Calculations on Cs4Sn3PbI12 (space group Im-3m) with optB88-vdW yield a calculated band gap of 0.83 eV.

Calculations on CoNiPtSi6 (space group Imm2) with PW91 yield a volume of 14.2 Å³/atom.